Crystal; Case; Method; Remark; Result
Zn/Hf co-doped rocksalt AlN with 16.7% Zn and 16.7% Hf on the cation sites; cell and ions relaxed to zero stress, single Al32Zn8Hf8N48 SQS cell; LDA; the same calculation in r2SCAN+rVV10 missed its lab check; energy difference from the wurtzite phase, E − E_wurtzite 168.1 meV per formula unit
polar orthorhombic (Pca21) HfO2 with Er on 12.5% of the cation sites and compensating vacancies on 3.12% of the O sites; cell and ions relaxed to zero stress, single Hf28Er4O62 SQS cell; LDA; -; "orientationally averaged static dielectric constant, clamped cell 22.6; clamped static relative permittivity along a (long axis) 19.6; κ along b (static, fixed strain) 22.9; static relative permittivity ε_r along the polar c-axis at constant strain 25.3"